Simulation summary

crystal & symmetry & theory & electron effective mass [m₀] \\
\hline
TaTl2KO4 & Cm, #8 & optB86b-vdW & 0.74 \\
TaScSrBaO6 & Cm, #8 & r2SCAN & 0.65 \\